Hf2ZrPd9 (P4/mmm), neutral Pd vacancy (site 4 of 4), 24-atom cell; SOGGA (remark: doubtful: the average over energy may be far from the value at the Fermi level itself, and can even change the other way); density of states within about 0.4 eV of the Fermi level 0.449 states/eV per atom
Al₂Ga₄P₃Sb₂As (R3, No. 146); PET-OMat-S (machine-learned potential); shear modulus (Hill average) 36.24 GPa; Young's modulus (Hill average) 90.65 GPa; elastic constant C11 113.4 GPa; elastic constant C12 40.22 GPa; elastic constant C13 26.92 GPa; elastic constant C33 130.8 GPa
Cd₃MgS₂Se₂ (112̄0) (R3m, No. 160), 6.3 Å film; hybrid DFT (HSE06); theoretical band gap 2.75 eV
Pd₂Ta, (001)-oriented film, about 12 Å thick, with Ag for the outermost Pd; DFT (r2SCAN); theoretical band gap 0.00 eV
CuPd₂Pt (Cmcm, No. 63); PET-OMAD-S (machine-learned potential); formation energy -0.06 eV per atom
LaPdZnGe2 (I-4m2); r²SCAN+SOC; theoretical band gap 0.00 eV
InAu₂Ca (101̄0) (P6₃/mmc, No. 194), 4.1 Å film; hybrid DFT (HSE06); theoretical band gap 0.00 eV
MoSSe (Pnnm, No. 58); rVV10; hole mass (harmonic mean over directions) 0.881 m_e
SnPt₂ (100) (I4/mmm, No. 139), 5.9 Å film; r²SCAN+SOC; density of states within about 0.2 eV of the Fermi level 0.499 states/eV per atom
V2Sn2S5Se3 (Cm), sheet, 1 layer; HSE06+D3(BJ) (remark: doubtful: the cells may be in different spin or electronic states, so their differences needn't come from the stated change); magnetic moment 0.17 μB per atom
Na₂H₆PtO₆ (P3̄, No. 147), two-dimensional (2D) nanosheet, 1 layer; r²SCAN+D3(BJ); cleavage energy 0.62 J/m²
InLaO₃ (P2₁/m, No. 11); HISS+SOC; theoretical band gap 4.58 eV
Ga₂InTeSe₂ (Cm, No. 8), two-dimensional (2D) nanosheet, 1 layer; PBEsol+D3(BJ) (remark: doubtful); electron affinity 4.03 eV
Cu₃Ag₂ (P4₂/m, No. 84), V_Cu⁰ center (next to 4 Ag and 8 Cu), 30-atom cell, Ag-rich; DFT (r2SCAN); formation energy 1.02 eV
ZnCdGe₂O₆ (001) (C2/c, No. 15), 5.3 Å film; hybrid DFT (HSE06); theoretical smallest direct gap 2.585 eV
BiKSTe (R3m, No. 160), V_Te⁰ center, 28-atom cell, from the pure elements; DFT (r2SCAN); formation energy 1.88 eV
Al₂Fe₃Si₃ (P1̄, No. 2), Sn_Si center (6-fold site), 1 in 12; SevenNet-l3i5 (machine-learned potential); substitution energy 1.35 eV
MnTiSb (010) (Pnma, No. 62), 7.6 Å film; DFT (r2SCAN) (remark: doubtful); surface energy 1.22 J/m²
Rh₃ScSi₇ (R3̄c, No. 167), Pb_Si center (9-fold site), 1 in 28; r²SCAN+SOC; density of states within about 0.4 eV of the Fermi level 0.190 states/eV per atom
CuAuTiHf (110) (P4mm, No. 99), 6.9 Å film; MACE-MPA-0 (machine-learned potential); surface energy 1.48 J/m²
V2Ru3Zn (P4/mmm); r²SCAN+SOC; density of states within about 0.4 eV of the Fermi level 0.625 states/eV per atom
TaZrScO₆ (P4₂nm, No. 102); DFT-LDA (remark: doubtful: it includes the strain energy of another functional's geometry); formation energy -3.61 eV per atom
GaPt₃ (101) (I4/mcm, No. 140), 6.7 Å film; TM (remark: doubtful: it includes the strain energy of another functional's geometry); surface energy 2.00 J/m²
CuRu₄Ti₅ (P4/m, No. 83), V_Ti⁰ center (next to 8 Ru), 30-atom cell; DFT (PBEsol); density of states within about 0.4 eV of the Fermi level 0.612 states/eV per atom
PtIrSc₂ (110) (P4/mmm, No. 123), 4.5 Å film; N12; work function 3.37 eV
GaCu₂Pt₅ (100) (Pbam, No. 55), 10.7 Å film; r²SCAN+SOC (remark: doubtful: it includes the strain energy of another functional's geometry); surface energy 1.95 J/m²
pinchite (Hg₅O₄Cl₂); hybrid DFT (HSE06); theoretical widest gap near the Fermi level 1.428 eV; theoretical gap between filled and empty levels 1.428 eV
Li9SiGe2 (Immm); DFT (PBEsol); formation energy -0.29 eV per atom
Tl5Br4I (C2/m), (100) surface, 13.5 Å film; DFT (PBEsol); surface energy 0.19 J/m²
Ir₃Ta₂Mg₂ (R3̄m, No. 166), Pt_Ir center (11-fold site), 1 in 12; r²SCAN-L (remark: doubtful: it includes the strain energy of another functional's geometry); substitution energy 0.04 eV
Cs₂TeI₄ (I4/mmm, No. 139), Bi_Te center, 1 in 4; DFT (r2SCAN); net spin moment of the cell 1 μB; largest spin moment on one atom 0.508 μB
MoZnN₂ (112̄0) (P6₃mc, No. 186), 7.2 Å film; optB88-vdW; electron affinity 4.26 eV